CaCN2 in R-3m
functional: r²SCAN
second-order elastic constant C33: 221.4 GPa
second-order elastic constant C44: 6.45 GPa
νH: 0.380

ScIn2N3 in P-3m1
functional: r²SCAN
mean atomic volume: 12 A^3/atom

Al2ZnSe4 in Fd-3m
functional: HSE06@PBE
theoretical lowest direct band-gap energy E_dir: 2.538 eV
expt.: Al2ZnSe4 (I-4): band gap 3.68 eV (single crystal, 10 K, direct, from A exciton series limit, E||c, excitonic reflection spectra)

Na4HCl3 in Pm-3m
functional: PET-OMAD-S (machine-learned potential)
Debye characteristic temperature from elastic data: 338.9 K